Computed values

Compound & Space group & System & Functional & Remark & Result \\
\hline
gas-phase ion-pair formation e⁻ + Cu(acac)(CNMe) → Cu(CNMe)⁺ + acac⁻ + e⁻ & - & CNMe: methyl isocyanide, acac: acetylacetonato & r²SCAN-D4//ωB97X-D3(BJ) & not checked against measurements & thermochemical onset at 0 K 7.65 eV \\
alpha-quartz SiO2 & P3_221, No. 154 & complex formed by an As atom occupying a Si lattice site and a H interstitial, net magnetization 1 μB (q = -1), 0 μB (q = -2), metastable geometry for q = -2 & DD-r²SCAN & it has rearranged away from the named sites; one charge is never the lowest (negative U); the pair isn't bound at some charges; such values missed their lab check & PL band width W(0 K) for hole capture by the -2 state 0.55 eV \\
pristine W(110) & - & surface W atom (bonded to 10 W, and to S and F of the adsorbate; level with the adsorbate-free surface's top heavy atom) beside reacted SF6 (split into FS (on W) and 5 × F (on W)), coverage 0.88 × 10¹⁴ cm⁻² & RPBE ΔSCF on r²SCAN+rVV10 geometries & its lab check passed, but had no case like this; other products may be lower & E_B(W 4f7/2) (E_F = 0, calibrated to one experimental line) 31.39 eV; W 4f7/2 binding energy shift relative to the substrate peak -0.01 eV \\
gaseous V(OiPr)2⁻ & - & triplet, anion of: diisopropoxovanadium & r²SCAN-D4//ωB97X-D3(BJ) & - & E_el(quintet) − E_el(triplet) 0.15 eV \\
the reaction Me-amd* + NH3* → HMe-amd* + NH2* on Ru(10-15) & - & HMe-amd: N,N'-dimethylacetamidine, Me-amd: N,N'-dimethylacetamidinate & rev-vdW-DF2 & this method missed its lab check & energy barrier measured from the isolated adsorbed reactants 0.85 eV \\
pyridine adsorbed on a free monolayer of h-BN & - & non-dissociative adsorption, θ = 0.74 nm⁻² & rev-vdW-DF2//r²SCAN+rVV10 & not checked against measurements & E_slab+ads − E_slab − E_ads,free -0.41 eV \\
InGaZnO4 in the amorphous phase & - & O atom (bonded to 3 Ga; 3.59 Å from the defect) at interstitial H (charge +1; as a hydroxyl; nearest metals Zn at 2.2 Å, In at 2.6 Å, Ga at 2.7 Å, In at 2.8 Å and Ga at 2.9 Å) & DFT-r2SCAN & not checked against measurements; a learned potential made the glass; without the cell's charged background, about 0.2 eV higher per unit of positive charge; with the core hole its sign may differ & initial-state O 1s core-level shift (CLS) from the mean O binding energy in the defect-free film 0.75 eV; ΔE_B(O 1s, initial state) with respect to the same site in the defect-free cell 0.01 eV \\
C in place of N at the 180° domain wall on (10-10) in wurtzite AlN & - & the zigzag inversion boundary IDB*, at -2% biaxial strain across the polar axis, charge -1, one defect per 92 Å² of wall & PBEsol on r²SCAN+rVV10 geometries & not checked against measurements; uncorrected for its images' field, which can attract the wall & defect–domain-wall binding energy (positive = attractive) 0.029 eV; defect energy offset between the two domains, magnitude 0.000 eV \\